Simulation summary

At the RPBE on r²SCAN geometries level, one impact of a neutral 35 eV Ar atom on reconstructed β-Si3N4(0001) surface, free of adsorbates (0° incidence, targeted 0.1 Å from the highest atom, which is N, passing 0.10 Å from N level with the top and 1.47 Å from Si 0.6 Å under the top, 0 K slab, when the force on the projectile peaks) (remark: not checked against measurements; one trajectory, not a mean) shows a potential energy U, with U = 0 for the slab at rest and the projectile infinitely far away of 10.26 eV.
At the rev-vdW-DF2 level, an ordered monolayer of the phosphonic acid C12H24F3O3P (R-PO(OH)2 → RPO3H* + H*, R = 12,12,12-trifluorododecyl, H* on a surface anion) on unmodified GaN (10-10) surface (grafting density 2.43 molecules/nm², 2 per simulation cell) (remark: this kind of calculation missed its lab check; such changes were mostly too negative; protons moved, so the layer isn't quite the equation's product) shows a surface-dipole contribution to the work function change on coating (vacuum-level step, no band bending) of 0.99 eV.
At the DFT (r2SCAN) level, Cd in solid solution in TaC (Fm-3m) (chemical potentials bounded by the elemental phases or spontaneous vacancy formation, competing compounds not considered) (remark: this method missed its lab check) shows an activation energy for C-vacancy-mediated diffusion at equilibrium under Ta-rich conditions, referenced to the most stable site of 5.81 eV and an equilibrium activation energy Q for diffusion via C vacancies in the C-rich limit, measured from its lowest-energy site of 7.70 eV.
At the B3LYP-D4/C-PCM level, Sc–O bond scission in ScCl2(H2O)-OSc(OH)2(H2O), a molecular model of Sc2O3, via acidic hydrolysis with H3O⁺ in water (extra explicit H2O: 3, etchant: 1 mol/L, reaction type: hydrolysis) (remark: this method missed its lab check; the metal has fewer neighbors than in many solids, so may react far more easily than its film; the metal may hold too few waters; ωB97M-V's barriers on metals are below measured ones; forms with a further bridge, which can be much lower, were left out) shows a free energy difference at 25 °C between the two points that fix the ωB97M-V barrier (upper minus lower) of 49.9 kJ mol⁻¹.
At the DFT (r2SCAN) level, a regular Hf-O bond near the interface of HfSiO4 on Si(001) (1.4 Å into the amorphous HfSiO4 from interface 1, the upper (001) face of Si against HfSiO4, total charge 0, reaction: Hf-O + H2O → Hf-OH + H-O) (remark: one path at one site in one model; the bonds that change differ from those named; only H's modes are counted; not checked against measurements) shows a ΔZPE of the forward barrier for H of -0.027 eV, a change in forward barrier height due to zero-point energy, deuterated of -0.019 eV, a ΔZPE of the reverse barrier with hydrogen of -0.023 eV, a zero-point correction to the reverse barrier with deuterium of -0.016 eV, a ΔE_ZPE (reaction, H) of -0.004 eV and a ZPE correction to the reaction energy (D) of -0.003 eV.
According to DFT (r2SCAN), Ti impurity at the coincidence-matched Ir(111)/Ta(110) (bcc) heterointerface (Γ = 1/0.77 atoms/nm², 6:5 interface supercell, twisted by 19.5°, Ta lattice strained 0.8% and -1.3%) (remark: this method missed its lab check; an idealized interface, with no sites tried inside the Ta; the conductor would break within itself first) has a Rice-Wang change in work of separation per solute atom, solute on the Ir fracture surface (negative if embrittling) of -0.56 eV and a ΔW_sep (solute on the Ir fracture surface) of -0.12 J/m^2.
According to r²SCAN with HSE06 band edges, interstitial Ag in zinc-blende CdS (F-43m) (with the pure elements as reservoirs) (remark: a lower state may be missing; not checked against measurements) has a defect formation energy E^f for a mid-gap Fermi level of 0.70 eV and a most stable charge state with the Fermi level at midgap of 1 e.
According to finite-field PBEsol, those unreacted O-H bonds that were held in place (2 per cell) around the step O-HfCl3* + H2O → O-HfCl2(OH)* + HCl (earlier: HfCl4 binds at O-H and loses Cl as HCl) on amorphous InGaZnO4 with 6.9 OH per nm² (1.2 nm² cell) (remark: not checked against measurements; one small patch, and a learned potential made the glass; other bonds also changed, which the equation doesn't show; each bond is taken as a local mode) has a sum of the infrared intensities of their stretching vibrations before the step, for light polarized along the surface normal of 33 km/mol.
At the DFT (r2SCAN) level, an O atom (bonded to 2 In, 1 Ga and 1 Zn; 2.49 Å from the defect) at an O vacancy with one H 3.5 Å away (charge -1; as H on metal; the missing O was bonded to 1 In, 1 Ga and 1 Zn; the metals nearest to the vacant site are Zn at 1.7 Å, In at 1.9 Å, In at 2.4 Å, Zn at 3.3 Å and In at 3.4 Å) in amorphous In-Ga-Zn oxide (In:Ga:Zn = 2:1:2) (remark: not checked against measurements; a learned potential made the glass; it may ionize in a larger cell; metals trap two of the electrons, and in HSE06 such forms are almost never as stable as charge +1; without the cell's charged background, about 0.2 eV higher per unit of positive charge; with the core hole its sign may differ) shows an initial-state O 1s core-level shift (CLS) from the mean O binding energy in the defect-free film of 0.80 eV and an initial-state oxygen 1s core-electron binding energy minus that of the same atom without the defect of 0.12 eV.
At the HSE06 on r²SCAN+rVV10 geometries level, hexagonal WSe2 (2H, P63/mmc) with 6.25% Br occupancy of the Se site (2.0×10²¹ Br atoms/cm³) (layered bulk, neutral dopants in a periodic supercell, undoped r2SCAN+rVV10 lattice parameters, without SOC) (remark: not checked against measurements) shows a free electrons per dopant of 1 and a calculated bandgap of the undoped material of 1.496 eV.
At the r²SCAN on HSE06 geometries level, Si on Hf's site next to a vacancy of Hf in HfSiO4 (I41/amd) (charge 0, spin 1, about C1 symmetry, nucleus: Si with 4 O at 1.61 to 1.70 Å, 1.7 Å from the atom with the most spin) (remark: the isotropic part lacks core polarization) shows an isotropic HFCC of ²⁹Si of 16.7 MHz and a b(²⁹Si) (A∥ = a + 2b) of -0.47 MHz.
According to optB86b-vdW on r²SCAN geometries, calcium diffusion by exchange with a vacancy in Ni2Al3 (P-3m1) (substitutional on the Ni site, paired with V_Ni) (remark: the same calculation in r2SCAN missed its lab check; an upper bound) has an Ea for diffusion at constant cv of 0.81 eV.
At the hybrid DFT (HSE06) level, the lanthanum-zirconium pair (La_Al–Zr_Al) in alpha-Al2O3 (R-3c) (charge-state-specific ground-state geometry) (remark: not checked against measurements) shows an Ω_rel for q = +1 with EF at the valence-band maximum of 28.7 Å^3, a relaxation volume at charge +1, Fermi level at the bottom of the conduction band of 36.9 Å^3, a formation energy shift per percent of tensile biaxial (001) strain, q = +1, at EF = EV of -824 meV/% and a strain derivative of the defect formation energy under uniaxial tension along [100], charge state +1, Fermi level at the VBM of -289 meV/%.
According to CCSD(T)//ωB97X-D3(BJ), gaseous CoCp(N2) (name: (cyclopentadienyl)(dinitrogen)cobalt) (remark: not checked against measurements; not a one-electron transition, so may not be a spectrum's first strong band) has a vertical detachment energy of the anion of 0.89 eV.
At the r²SCAN+rVV10 level, a (110) slab in vacuum with 4 cation layers cleaved from bulk α-PbO2-type SnO2 (space group Pbcn) (HF adsorbed on both surfaces at 2 per 39 Å² each, indexed to lattice parameters 4.7, 5.7 and 5.2 Å) (remark: the same calculation in HSE06 missed its lab check; sensitive to the arrangement of H; the k-mesh can miss a band edge) shows an ionisation energy from the bulk band edge (mean of both faces) of 8.93 eV.
According to DFT (r2SCAN), the boron-magnesium pair (B_Si–Mg_Si) in 4H-SiC (Si_k–Si_k site pair, M(q = -2) = 1 μ_B, M(q = -3) = 0 μ_B, with the q = -3 state metastable) (remark: the pair isn't bound at some charges) has a ΔQ (-2/-3) of 0.70 amu^½ Å and a largest shift in atomic position between the relaxed -2 and -3 charge states of 0.07 angstrom.
According to r²SCAN+rVV10, a bilayer of α-In2Se3-type Al2Se3 (fourfold side up) on α-In2Se3-type Al2Se3 (fourfold side down) in AbBcA CaBbC stacking (registry given bottom first, anions in caps) (remark: not checked against measurements) has a calculated energy gap of 1.93 eV.
At the transition-state theory on RPBE//r²SCAN+rVV10 level, the reaction PH3(g) + Cl* → PH2* + HCl(g) (exchange with a surface group; the molecule's H atom bonds to the surface group's Cl atom, and the rest of the molecule stays on the surface) at a surface Ga atom on otherwise clean GaAs(111)A 2×2 surface (H adsorbed on a neighbouring As atom, 1.66 nm² slab cell) (remark: not checked against measurements; the saddle may be that of another motion) shows a log₁₀ of the rate of crossing the barrier from the gas, per free site, in s⁻¹, at p = 1 Torr and T = 400 °C of -6.5, a log₁₀ of the rate of crossing the barrier from the gas, per free site, in s⁻¹, at p = 1 Torr and T = 550 °C of -4.6 and a log₁₀ of the rate of crossing the barrier from the gas, per free site, in s⁻¹, at p = 1 Torr and T = 700 °C of -3.3.
According to PBEsol on r²SCAN+rVV10 geometries, a shorted capacitor of wurtzite Al0.67Sc0.33N (0001) between Pt(111) electrodes (8 cation planes thick, ordered alloy with zigzag chains of the rarer cation, fcc Pt strained to fit the film, abrupt single-domain model, polarized from bottom to top, with one N vacancy in the layer of cation plane 4 from the bottom, one per 55 Å², neutral cell) (remark: not checked against measurements) has an uncorrected E_form per vacancy with μ set by N2 at 0 K of 3.66 eV.
At the B3LYP-D4/C-PCM level, the aqueous cleavage of the Si-H bond of SiH-H on an edge of a ten-atom cage cut from silicon and capped with H, as on a (100) face (a cluster model of silicon) by HF with H3O⁺ (3 additional explicit water molecules, 1 M preassociated etchant, direct pathway without adduct formation) (remark: this method missed its lab check) shows a free energy difference at 25 °C between the two points that fix the ωB97M-V barrier (upper minus lower) of 119.8 kJ mol⁻¹.
According to r²SCAN-D4/SMD//B3LYP-D4, HF2⁻-mediated Si–O bond scission in the SiO2 model cluster Si(OSiH3)F2-OSiH3 in water (no further explicit waters, etchant at 1 mol/L, associative path) (remark: this method missed its lab check; with so few waters the barrier may be far off) has an activation free energy at 25 °C (largest rise from the reactants or any earlier minimum) of 62.1 kJ mol⁻¹ and a log10(k_Eyring/s⁻¹) per bond at 25 °C with 1 mol/L etchant of 1.9.
At the DFT (r2SCAN) level, the Σ9 (221) symmetric tilt boundary about [1-10] in fcc Ag, with Ga on an Ag site (0 K tensile test normal to the grain boundary with no lateral cell relaxation, one Ga atom for every 0.51 nm² of boundary, 80-site bicrystal model measuring 5.8 Å in its narrowest direction with a boundary every 14 Å, original gauge length for strain taken as the clean bicrystal's length) (remark: not fully relaxed) shows a distance from the center of the largest void to the nearest nucleus at 18% strain of 3.3 angstrom and a maximum transverse slip between neighbouring atoms at 18% strain of 2.4 angstrom.
At the optB88-vdW//rev-vdW-DF2 level, bond cleavage in H2O* yielding OH* and H* on the (111) facet of Rh after preadsorption of 1.9 C5H4Et per nm² (slab cell with a surface area of 1.57 nm²) (remark: the same calculation in rev-vdW-DF2 missed its lab check on clean surfaces' barriers; it binds differently on the clean surface; the clean surface's cell may differ in width) shows a change in transition-state energy from the clean surface, with both energies relative to the gas of -0.15 eV.
According to DFT (r2SCAN), an O atom (bonded to 1 In and 2 Ga; 2.85 Å from the defect) at an O vacancy (charge 0; the missing O was bonded to 3 In and 1 Ga; nearest metals Ga at 1.6 Å, In at 2.1 Å, In at 2.6 Å, In at 2.6 Å and Ga at 3.6 Å) in amorphous In-Ga oxide (In:Ga = 1:1) (remark: such values missed their lab check; a learned potential made the glass) has a ¹⁷O NMR quadrupolar coupling parameter C_Q of 6.14 MHz and an asymmetry ηQ of the quadrupole coupling tensor of 0.32.
According to r²SCAN with half a core hole, an O atom (neighbours Ga at 1.86 Å (which has 4 O), Ga at 1.95 Å (4 O), Zn at 2.05 Å (4 O), In at 2.26 Å (6 O)) in amorphous InGaZnO_x (In/Ga/Zn molar ratio 4/1/1) (lower-energy rearrangement of defect-free quenched sample 7, with a broadening of 1 eV, photon energies calibrated to the peak measured for ZnO) (remark: not checked against measurements; a learned potential made the glass) has an absolute height of the 1st of 2 peaks in the oxygen K-edge absorption spectrum of 1.02 Mb and an O K-edge absorption cross section at the 2nd of 2 peaks of 1.52 Mb.
According to r²SCAN on r²SCAN+rVV10 geometries, a surface N atom (bonded to 3 Al, and to Si of the adsorbate; 0.2 Å above the adsorbate-free surface's top heavy atom) beside reacted SiMe3(NHSiMe3) (split into C5H16NSi2 (on Al and N) and CH3 (on Al)) on clean AlN(10-10) slab (adsorbed at an areal density of 0.59/nm²) (remark: other products may be lower) has a Bader atomic charge q(N) in the electronic ground state of -2.38 e and a Bader charge on core-ionised N, counting the hole's positive charge of -1.77 e.
At the DFT (r2SCAN) level, a Ga atom (bonded to 5 O; 2.62 Å from the defect) at interstitial H (charge +1; as a hydroxyl; nearest metals Ga at 2.4 Å, Ga at 2.5 Å, In at 2.5 Å, Ga at 2.6 Å and In at 2.8 Å) in a-InGaO (In:Ga = 1:2) (remark: not checked against measurements; a learned potential made the glass; without the cell's charged background, about 0.2 eV higher per unit of positive charge; with the core hole its sign may differ) shows an initial-state Ga 1s core-level shift (CLS) from the mean Ga binding energy in the defect-free film of -0.03 eV and an initial-state gallium 1s core-electron binding energy minus that of the same atom without the defect of 0.19 eV.
At the transition-state theory on RPBE//r²SCAN+rVV10 level, the reaction H2O → OH* + H* (dissociative adsorption) on bare Si(100), with buckled dimers (p(2×2)) (1.18 nm² cell) (remark: r2SCAN+rVV10 missed its lab check on barriers; the path was followed in a higher electronic state) shows a log10(kf/s⁻¹) at 100 °C starting from the adsorbed pre-reaction complex of 9.8, a log10(kf/s⁻¹) at 200 °C starting from the adsorbed pre-reaction complex of 10.3, a log10(kf/s⁻¹) at 300 °C starting from the adsorbed pre-reaction complex of 10.6 and a log10(kf/s⁻¹) at 400 °C starting from the adsorbed pre-reaction complex of 10.9.
According to PBE0-D3(BJ)//ωB97X-D3(BJ), the post-reactive complex for BHBr2 + AlH3 → BH2Br + AlH2Br (ligand exchange, gas phase) (singlet spin state) (remark: not checked against measurements) has an enthalpy at 298 K with respect to the infinitely separated reactants of -238.3 kJ mol⁻¹.
According to r²SCAN+rVV10, a single Co adatom on Mo(110) with Au in a quarter of its top layer (remark: functionals disagree on its spin; the added element's arrangement is assumed) has a ΔE for adatom–surface atom exchange of -0.770 eV.
According to DFT (r2SCAN), cleavage through a sheet of interstitial H in the (110) plane of InP (F-43m) (2.03 H per nm² or 1 per 2 primitive cells of the plane, neutral cell, cut between atomic planes 2.09 Å apart, with In and P outermost on both sides) has an unrelaxed separation energy at an opening displacement of 2.2 Å of 1.768 J/m^2 and a decohesion energy for complete rigid separation of 1.956 J/m^2.
At the PBEsol ΔSCF on r²SCAN+rVV10 geometries level, a C atom (in C6H18N3Ta; bonded to 3 H and N; one of 6 alike) of the adsorbed product of the step O-H* + O-Ta(NMe2)4* → (O)2Ta(NMe2)3* + HNMe2 (earlier: Ta(NMe2)5 binds at O-H and loses NMe2 as HNMe2) on hydroxylated hexagonal La2O3(0001), with 10.0 OH per nm² (coverage 0.83 per nm²) (remark: its lab check passed, but had no case like this; one of several forms of this termination; the surface is metastable, as it has a lower form; the product may have lower forms; a little less sure, as it converged slowly) shows a C 1s BE (vs. E_vac of the adsorbate-free surface, one-point calibration to experiment) of 289.03 eV.